DFT results

Crystal	Case	Functional	Remark	0 K thermochemical threshold energy [eV]
gas-phase dissociative ionization e⁻ + Ir(chd) → Ir⁺ + chd + 2 e⁻	chd: 1,3-cyclohexadiene	ωB97M-V//ωB97X-D3(BJ)	not checked against measurements; includes a large, rough spin-orbit shift; a ground state's spin is unsure	10.94